Calculated properties

CsAgO in I4/mmm / GGA-PBEsol / average electron effective mass 0.38 m_0
Al3PAsSb in Imm2 / r2SCAN+rVV10 (remark: doubtful) / average electron effective mass 0.34 m_0
GaAlO3 in R3 / GGA-PBE / average electron effective mass 0.32 m_0
SrPbHf2O6 in Pmm2 / GGA-PBEsol / average electron effective mass 0.67 m_0
In2Si3O9 in P63/mcm / LDA / average electron effective mass 0.38 m_0
Sr2HfZrO6 in I4/m, under biaxial strain of -0.8% in the (001) plane / GGA-PBEsol / average electron effective mass 0.68 m_0
AuCu2I3 in P3m1, [11-20] axis strained by +2.4%, remaining dimensions unchanged / PBE+D4 / average electron effective mass 0.10 m_0
hexagonal La2O2S in P-3m1, +1.2% uniaxial strain along [0001] / GGA-PBEsol (remark: doubtful) / average electron effective mass 0.93 m_0
Sb2STe2, ultrathin sheet / r²SCAN / average electron effective mass 0.17 m_0
PbSn5C6 in P3m1 / GGA-PBEsol / average electron effective mass 0.05 m_0
CsLiZnF4 in P4/mmm, under an applied pressure of 2 GPa / GGA-PBE / average electron effective mass 0.54 m_0
LaGeAlTiO6 in F-43m / GGA-PBEsol / average electron effective mass 0.43 m_0